Computed values

ordered Ge<sub>0.5</sub>Si<sub>0.5</sub>O<sub>2</sub> [Cmmm, orthorhombic], -1% (100) biaxial strain; GW (G0W0@PBEsol); theoretical min. direct gap 5.419 eV
HfSn3S2Se6 [P3m1], +0.8% biaxial strain in the (0001) plane; LDA; theoretical min. direct gap 0.801 eV